Computed values

| compound | space group | functional | refractive-index anisotropy Δn at 589 nm (when below the direct energy gap) | refractive index at 589 nm (for photon energies below the direct gap) |
|---|---|---|---|---|
| delafossite copper aluminum oxide | R3̄m | r2SCAN with independent particles and HSE06's gap, at 589 nm | 0.367 | 2.24 |
| MgTi2O2(AsO4)2 | P21/c | r2SCAN with independent particles and HSE06's gap, at 589 nm | 0.171 | 1.92 |
| tetragonal Cs₃P₇ | P4₁ | r2SCAN with independent particles and HSE06's gap, at 589 nm | 0.014 | 2.39 |
| InSnBr3 | Cmcm | r2SCAN+rVV10 with independent particles and HSE06's gap, at 589 nm | 0.130 | 2.72 |
| monoclinic B₄P₄N₄Se₃ | Cm | r2SCAN with independent particles and HSE06's gap, at 589 nm | 0.089 | 2.15 |
| hexagonal Ba₃SnO₃Te | P6₃mc | r2SCAN with independent particles and HSE06's gap, at 589 nm | 0.002 | 2.34 |
| tetragonal rubidium tetrabromopalladate | P4/mmm | r2SCAN+rVV10 with independent particles and HSE06's gap, at 589 nm | 0.297 | 1.86 |
| monoclinic gallium arsenate | P2₁/c | r2SCAN+rVV10 with independent particles and HSE06's gap, at 589 nm | 0.066 | 2.00 |